When the cubic Sr3BiN(100)/orthorhombic MgTi2O5(110) interface is calculated with r²SCAN+rVV10 with HSE06 band edges, the barrier height for holes going from the film to the substrate is 4.07 eV and the barrier height for electrons going from the substrate to the film is 0.35 eV.
When R32 Ni3Se2(10-11) on P63mc CdS(10-10) is calculated with r²SCAN+rVV10 (remark: this method failed a lab check: work of separation), the work of interfacial separation is 0.80 J m-2.
We ran r2SCAN meta-GGA on boron impurity on the Si site at an abrupt Si(111)/SiO2 interface (1.95×10¹⁴ cm⁻²) (remark: energies inside the insulator are largely the cost of charging the slab; an idealized interface; this method failed its lab check) and found that its energy at the Si site in bulk SiO2 relative to the main interface site is 3.16 eV.
We ran HSE06 + spin-orbit coupling on Zn0.6875Hg0.3125S/ZnTe0.3125Se0.6875, coherently strained to (001)-oriented GaAs and found that its barrier height for electrons going from the first layer to the second layer is 0.687 eV, its barrier height for holes going from the first layer to the second layer is -0.823 eV, its calculated band gap E_g of the first layer is 1.971 eV and its calculated band gap E_g of the second layer is 1.835 eV.
When Pm-3m VRh3(111) on P63/m PrBr3(10-10) is calculated with r²SCAN+rVV10, the minimum distance across the interface d_min is 2.48 Å and the interface dipole is 0.63 eV.
We ran r2SCAN meta-GGA on the C49-TiSi2/N-terminated diamond(001) interface and found that its interfacial energy is 2.17 J m-2.
We ran r2SCAN meta-GGA on the PdH/AlGaN2(0001) interface and found that its interfacial energy is 0.28 J m-2.
When a tetragonal Pt2Si(100) contact to orthorhombic BaCu4S3(011) is calculated with r²SCAN+rVV10 with HSE06 band edges (remark: this method failed a lab check: a barrier's change between two metals on one substrate), the n-type Schottky barrier height is 0.39 eV and the p-type Schottky barrier height is 0.47 eV.
We ran r²SCAN+rVV10 on Be(0001) deposited on Zr-terminated ZrB2(0001) and found that its work of separation (WoS) is 4.10 J m-2, its work of adhesion (capped at twice the metal surface energy) is 3.99 J m-2, its equilibrium wetting angle θ_eq is 0 ° and its interfacial spacing d is 2.27 Å.
When the cubic BeTe(100)/cubic AlAs(100) interface, lattice match 2 is calculated with HSE06 hybrid DFT, the barrier height for holes going from the film to the substrate is 0.72 eV.
We ran r²SCAN+rVV10 on CuPd(110) on C-ended MoC(0001) (tungsten carbide structure) and found that its work of separation (WoS) is 4.63 J m-2, its work of adhesion (capped at twice the metal surface energy) is 3.90 J m-2, its equilibrium wetting angle θ_eq is 0 ° and its interfacial spacing d is 1.51 Å.
We ran r2SCAN meta-GGA on Ti5Si3(10-11)/Si(001) contact with Sb dopant atoms on interfacial Si sites (1.69×10¹⁴ cm⁻²) (remark: an idealized interface; this method failed its lab check) and found that its electron Schottky barrier height shift, doped minus undoped is -0.02 eV.